Calculated properties

DFT-HSE06 predicts that CuBS2 (space group P21) (+1.5% uniaxial deformation along [001], cell otherwise fixed) (remark: doubtful) has an electron effective mass m* of 1.02 m_0.
DFT-PBEsol gives MgCd3Te4 (space group I-42m) (biaxially strained by -0.75% in the (110) plane) an electron effective mass m* of 0.09 m_0.
DFT-PBEsol predicts that MgZn6S6Se (space group R3m) (biaxially strained by -1% in the (0001) plane) has an electron effective mass m* of 0.17 m_0.
rev-vdW-DF2 gives CaSn3Zn2O6 (space group Cmm2) an electron effective mass m* of 0.81 m_0.